Simulation summary

AgCu₂Sn (space group P6̄m2) by DFT-PBEsol => resistivity–mean free path product in the basal plane 8.456 10⁻¹⁶ Ω m², bulk resistivity × MFP, c direction 9.604 10⁻¹⁶ Ω m²